Simulation summary

At the PBEsol on HSE06 geometries level, substitutional Ag (Ag_C) in diamond (C) (charge 0, spin 3/2, about Td symmetry, nucleus: C with 4 C at 1.49 to 1.56 Å, 2.58 Å from the atom with the most spin, mean of 12 alike) shows an A_iso(¹³C) of -3.37 MHz, a b(¹³C) (where A∥ = a + 2b) of 0.64 MHz and a net spin within the atom's Voronoi cell of 0.014 electrons.

At the HSE06 level, a complex of F in an interstitial position and a Sc dopant on a Si site (Fᵢ–Sc_Si) in 4H-SiC (4H polytype, charge -1, spin 1/2, on the quasi-cubic site of Si, about C1 symmetry, nucleus: C with 4 Si at 1.87 to 1.90 Å, 2.69 Å from the atom with the most spin) (remark: this charge is never the stable one) shows an A_iso(¹³C) of 33.3 MHz, a b(¹³C) (where A∥ = a + 2b) of 9.22 MHz, a net spin within the atom's Voronoi cell of 0.086 electrons, a s contribution to the site's PAW-sphere spin magnetisation of 0.006 electrons and a spin-up minus spin-down p occupation in the atom's PAW sphere of 0.049 electrons.